Computed values

Gd<sub>2</sub>Mn<sub>2</sub>O<sub>7</sub> (C2/m), uniaxial strain ∥ [100]: -3.6%
functional: DFT-PBEsol
length of lattice vector a: 6.891 angstrom
lattice parameter b: 9.262 angstrom
cell length c: 5.082 angstrom
D<sub>calc</sub>: 5.615 g/cm^3
mean nearest-neighbor separation: 1.853 angstrom
shortest Gd nearest-neighbour distance: 2.250 angstrom

chalcopyrite copper gallium ditelluride, +1% axial strain along [110] at fixed cross-section
functional: PET-OMat-S (machine-learned potential)
energy relative to the unstrained structure: 0.797 meV per atom
σ (uniaxial, tension positive): 0.862 GPa